First-principles data

We ran DFT-r2SCAN on the (11-26) face of zinc hexafluorotitanate (space group R-3, no. 148) and found that its surface energy per unit area is 0.49 J m-2. When Zr3SnO8 (space group P-43m, no. 215) is calculated with DFT-r2SCAN, the elongation of the equilibrium crystal shape is 1, the equilibrium morphology flatness is 1, the Wulff area fraction of the main facet family is 57 %, the average surface energy of the equilibrium crystal shape is 1.352 J m-2, the 5 nm particle formation energy is -3.105 eV atom⁻¹ and the sphericity (Wulff construction) is 0.94. When the (101) surface of VMn3P4 (space group Pm) is calculated with PET-MAD, the E_ads(H2, molecular) (MLIP energies and geometries) is -0.53 eV. When Sc3Ti2N4 (space group C2/m) is calculated with DFT-r2SCAN, the total magnetic moment per atom is 0.00 μ_B/atom. We ran r²SCAN+rVV10 on KPb2(CO3)2F (space group P63/mmc) and found that its hole polaron level depth (ε_pol − E_VBM) is 2.09 eV and its self-trapping energy of the hole polaron is 0.84 eV. When scheelite-type rubidium periodate is calculated with DFT-HSE06, the calculated VBM–CBM gap is 4.71 eV. We ran r²SCAN+D4 on the (21-30) surface of BiZr4Te3 (space group P-6m2) and found that its surface energy per unit area is 1.17 J m-2. We ran HSE06+TS on calcium monocarbide (space group C2/m, no. 12) (scheme: MBD-FI, parts: layers) and found that its E_exf (HSE06+TS) is 109.6 meV/Å^2. When Hf2FeGe2 (space group C2/m, no. 12) is calculated with DFT-r2SCAN, the enthalpy of formation is -0.57 eV atom⁻¹. When ordered Mg0.8Cd0.2Te (space group P3m1, no. 156) is calculated with r²SCAN+rVV10, the average volume per atom is 33.6 Å^3/atom. When the (010) face of monoclinic copper germanium sulfide (space group Cc, no. 9) is calculated with RPBE, the E_ads(H) from RPBE is -0.08 eV. We ran DFT-r2SCAN on the (112) face of CeGa2Al2 (space group I4/mmm, no. 139) and found that its work function Φ is 3.96 eV. We ran DFT-r2SCAN on Sc4TaN5 (space group R-3m) and found that its average volume per atom is 11.1 Å^3/atom. When the (001) surface of WIr2 (space group Cmcm) is calculated with DFT-r2SCAN, the work function Φ is 5.13 eV. When rhodium diarsenide (space group P2_1/c, no. 14) is calculated with r²SCANh, the average volume per atom is 17.2 Å^3/atom. When LaCo2As2 (space group I4/mmm, no. 139) is calculated with DFT-r2SCAN, the K0 is 101 GPa.